Calculated properties

Q: What does rev-vdW-DF2 give for the band of the bend of OH bonded to Si (the lower in wavenumber of 2 such; one mode per cell) at the reacting site after the step O-HfI3* + H2S → O-HfI2(SH)* + HI (earlier: HfI4 binds at O-H and loses I as HI) on low-cristobalite SiO$_2$(101) (single-silanol coverage: 4.9 nm⁻²) (supercell cross-section 1.6 nm²) (remark: not checked against measurements; the product may have lower forms)?
A: The integrated IR absorption intensity per cell, polarised along the surface normal is 79 km/mol.

Q: What does harmonic transition-state theory on rev-vdW-DF2 give for the reaction Rh(EtCp)(chd)* → Rh(cyclo[CH2CHCHCHCHCH])(EtCp)* + H* on Rh(111) precovered with 1.3 (EtCp) per nm² (1.57 nm² cell, chd: 1,3-cyclohexadiene) (remark: this method missed its lab check on clean surfaces' barriers; may be too fast, as any rise to the separated fragments isn't counted)?
A: The log10 of the forward rate constant in s⁻¹ at 200 °C is 6.1, the log10 of the forward rate constant in s⁻¹ at 300 °C is 7.3 and the log10 of the forward rate constant in s⁻¹ at 400 °C is 8.1.